{"formula": "KSnSb", "sg": "P6₃mc, no. 186", "xc": "r²SCAN+rVV10", "root-mean-square displacement of K along one axis at 298 K [Å]": 0.169, "root-mean-square displacement of Sn along one axis at 298 K [Å]": 0.140, "root-mean-square displacement of Sb along one axis at 298 K [Å]": 0.139}
{"formula": "W₂SeS₃", "sg": "P6̄m2, no. 187", "case": "free holes", "xc": "HSE06 with spin–orbit coupling", "Seebeck coefficient (1e+18 cm⁻³ doping, 900 K) [μV K⁻¹]": 519, "Seebeck coefficient (1e+19 cm⁻³ doping, 900 K) [μV K⁻¹]": 341, "Seebeck coefficient (1e+20 cm⁻³ doping, 900 K) [μV K⁻¹]": 166, "Seebeck coefficient (1e+21 cm⁻³ doping, 900 K) [μV K⁻¹]": 83}
{"formula": "vacancy-ordered double perovskite Cs2PtCl6", "sg": "Fm-3m", "case": "holes", "xc": "HSE06 with spin–orbit coupling", "remark": "The holes are so heavy that they may hop rather than move in bands, which the calculation assumes", "maximum S²σ/τ at 300 K [×10¹⁰ W/(m K² s)]": 7.7, "maximum S²σ/τ at 600 K [×10¹⁰ W/(m K² s)]": 6.1, "maximum S²σ/τ at 900 K [×10¹⁰ W/(m K² s)]": 6.3}
{"formula": "CsBa₂Cr₂F₁₁", "sg": "I4/mmm, no. 139", "xc": "r²SCAN+U", "d_NN(Cr–F) [Å]": 1.90, "d_NN(Ba–F) [Å]": 2.77, "d_NN(Cs–F) [Å]": 3.12}
{"formula": "barium thiosilicate", "sg": "P2₁/m, no. 11", "case": "conduction-band electrons", "xc": "r²SCAN with spin–orbit coupling", "Seebeck coefficient (1e+18 cm⁻³ doping, 600 K) [μV K⁻¹]": -664, "Seebeck coefficient (1e+19 cm⁻³ doping, 600 K) [μV K⁻¹]": -466, "Seebeck coefficient (1e+20 cm⁻³ doping, 600 K) [μV K⁻¹]": -273, "Seebeck coefficient (1e+21 cm⁻³ doping, 600 K) [μV K⁻¹]": -103}
{"formula": "SrYCuSe₃", "sg": "Cmcm, no. 63", "case": "free holes", "xc": "HSE06 with spin–orbit coupling", "maximum S²σ/τ at 300 K [×10¹⁰ W/(m K² s)]": 5.6, "maximum S²σ/τ at 600 K [×10¹⁰ W/(m K² s)]": 16, "maximum S²σ/τ at 900 K [×10¹⁰ W/(m K² s)]": 27}
{"formula": "SrVHO₂", "sg": "P4/mmm, no. 123", "xc": "HSE06", "high-frequency dielectric constant ε_∞": 4.99, "refractive index": 2.23, "birefringence": 0.018, "reflectivity below the band gap": 0.145, "α_e [Å³ per formula unit]": 7.70}
{"formula": "Y₂MgF₈", "sg": "C2/m, no. 12", "case": "conduction-band electrons", "xc": "r²SCAN with spin–orbit coupling", "highest power factor normalised by the relaxation time at 300 K with a Seebeck coefficient of magnitude no less than 100 microvolts per K [×10¹⁰ W/(m K² s)]": 4.9}
{"formula": "NaSbP₂S₆", "sg": "P2₁, no. 4", "xc": "r²SCAN", "remark": "signs depend on the cell's orientation", "piezoelectric constant d14 [pC/N]": 13.1, "piezoelectric constant d16 [pC/N]": -20.5, "piezoelectric constant d21 [pC/N]": 0.9, "piezoelectric constant d22 [pC/N]": -23.6, "piezoelectric constant d23 [pC/N]": -0.6, "piezoelectric constant d25 [pC/N]": 8.4}
{"formula": "Ba₂MgF₆", "sg": "P3̄m1, no. 164", "case": "at 300 K", "xc": "r²SCAN", "50% thermal conductivity accumulation frequency at 100 nm grain size [cm-1]": 86, "90% thermal conductivity accumulation frequency at 100 nm grain size [cm-1]": 317}
{"formula": "LiAg₃Ru₂O₆", "sg": "C2/m, no. 12", "xc": "r²SCAN", "average second-order on-site IFC of Li atoms [N/m]": 49, "average second-order on-site IFC of Ag atoms [N/m]": 128, "average second-order on-site IFC of Ru atoms [N/m]": 437, "average second-order on-site IFC of O atoms [N/m]": 207}
{"formula": "CuIn5Te8", "sg": "P-42m", "case": "at 300 K", "xc": "r²SCAN+rVV10", "grain-interior phonon thermal conductivity parallel to a at 100 nm grain size [W m⁻¹ K⁻¹]": 1.6, "lattice contribution to the thermal conductivity along b within one grain of size 100 nm [W m⁻¹ K⁻¹]": 1.6, "phonon thermal conductivity in the c direction inside one 100 nm grain [W m⁻¹ K⁻¹]": 1.2}